{"formula": "a-SiO2 with a surface OH coverage of 4.1 per nm²", "case": "reaction butanal → C4H8O* (in which the surface's O-Si bond parts), surface cell area 1.45 nm², p = 10 Pa", "xc": "transition-state theory on r²SCAN+rVV10", "remark": "this method missed its lab check on sticking probabilities; one patch of a glass that a learned potential made; the slab has a lower form; with estimated vibrations", "Arrhenius activation energy of the reaction from the adsorbed state (250 °C) [eV]": 1.88, "log10 of the prefactor of the reaction from the adsorbed state in s⁻¹ (250 °C)": 12.0, "log10 of the rate constant of the reaction from the adsorbed state in s⁻¹ (250 °C)": -6.1, "log10 of the reverse rate constant in s⁻¹ (250 °C)": -8.2, "log10 of the reaction probability per collision (250 °C)": -13.7}